Computed values

ordered InBr0.5I0.5 (Amm2, no. 38); DFT-LDA; shear sound speed (polycrystalline): 1.388 km/s; elastic Debye temperature θ_D: 146.4 K
Na3LiGe8N12 (Cm, no. 8); PET-OMat-S (machine-learned potential); shear sound speed (polycrystalline): 4.121 km/s; elastic Debye temperature θ_D: 589.3 K
ordered ScAl1.5Ga0.5 (R-3m, no. 166); PET-OMAD-S (machine-learned potential); shear sound speed (polycrystalline): 3.993 km/s; elastic Debye temperature θ_D: 506.4 K
Cs2SnBr5Cl (I4mm); PET-OMat-S (machine-learned potential); shear sound speed (polycrystalline): 0.996 km/s; elastic Debye temperature θ_D: 97.44 K
Zn2Cd2TeSe2S (P2, no. 3); PET-OMAD-S (machine-learned potential); shear sound speed (polycrystalline): 1.909 km/s; elastic Debye temperature θ_D: 216.3 K
BaSr2Pt3Sb3 (R32); PET-MAD-S 1.6 (machine-learned potential); shear sound speed (polycrystalline): 1.584 km/s; elastic Debye temperature θ_D: 174.4 K
Zn3CdSSeTe2 (Pmm2, no. 25); Stillinger-Weber (force field); shear sound speed (polycrystalline): 2.368 km/s; elastic Debye temperature θ_D: 265.9 K
Cd4Se2STe (Pm, no. 6); GGA-PBEsol; shear sound speed (polycrystalline): 1.673 km/s; elastic Debye temperature θ_D: 183.8 K
Mg4CdO5 (Immm); GGA-PBE; shear sound speed (polycrystalline): 4.443 km/s; elastic Debye temperature θ_D: 669.9 K
NbTaV2Se8 (P-1, no. 2); PET-OMat-S (machine-learned potential); shear sound speed (polycrystalline): 2.602 km/s; elastic Debye temperature θ_D: 306.7 K
Cd3HgTe2S2 (Cm, no. 8); Stillinger-Weber (force field); shear sound speed (polycrystalline): 1.970 km/s; elastic Debye temperature θ_D: 212.9 K
Mg2Zn6S6SeTe (Cm, no. 8); SevenNet-l3i5+D3(BJ) (machine-learned potential); shear sound speed (polycrystalline): 2.262 km/s; elastic Debye temperature θ_D: 271.9 K